Computed values

r2SCAN gives trigonal BiCdSbO6 (P312, #149) a magnetic moment of 0.00 Bohr magnetons per atom.